Computed values

We ran r²SCAN+rVV10 on tetragonal BrI₄Rb₅ (space group I4/m, No. 87) and found that its net magnetic moment is 0.0 μB/atom.
When rhombohedral Ag₂SnTe₂ (space group R3̄m, No. 166) is calculated with HSE06, the calculated band gap is 0.7 eV.
When rhombohedral B₆Co₉LaMn₃ (space group R3m, No. 160) is calculated with r²SCAN, the density is 7.60 g/cm³, the energy above competing phases is 38 meV/atom, the cohesive energy is 5.20 eV/atom and the states at Fermi level is 0.46 per eV per atom.
When monoclinic F₆InLiSn (space group Pc, No. 7) is calculated with r²SCAN, the volume is 15 Å³/atom.
Experiment gives AlLiO6Si2 (α-spodumene, C2/c) a formation enthalpy of -3053.5 kJ/mol, or -3.1647 eV/atom (298.15 K). We ran r²SCAN on orthorhombic AlLiO₆Si₂ (space group P2₁2₁2, No. 18) and found that its formation energy is -3.0 eV/atom.
We ran r²SCAN on SrRh2 (space group Fd-3m) and found that its volume is 19 Å³/atom.
We ran r²SCAN on rhombohedral IrMo₆ (space group R3̄, No. 148) and found that its net magnetic moment is 0.0 μB/atom.
When CsMnIO6 (space group P312) is calculated with r²SCAN, the volume is 17 Å³/atom.
We ran r²SCANh on tetragonal La₄O₉S₃Ti₃ (space group P4/nmm, No. 129) and found that its volume is 16 Å³/atom.
When Cs2NiPdF6 (space group R3m) is calculated with r²SCAN+U, the largest atomic moment is 1.74 μB and the magnetisation is 0.14 T.
When monoclinic S₃Ti (space group P2₁/m, No. 11) is calculated with PBE, the net magnetic moment is 0.0 μB/atom.
When cubic RuSeV (space group F4̄3m, No. 216) is calculated with PBE, the largest atomic moment is 1.05 μB, the magnetisation is 0.23 T, the size of the spin polarisation at Fermi level is 94 % and the lead of parallel spins over the best other order is 56 meV per magnetic atom.
We ran r²SCAN on La2NiSn4 (space group Amm2) and found that its volume is 26 Å³/atom.
When NbSe2 (space group P-3m1) is calculated with r²SCAN+D4, the net magnetic moment is 0.0 μB/atom.
We ran PBE on C15 LaMg₂ (space group Fd3̄m, No. 227) and found that its net magnetic moment is 0.0 μB/atom.
When tetragonal Ag₂HfMnSe₄ (space group I4̄2m, No. 121) is calculated with PBE, the formation energy is -0.5 eV/atom.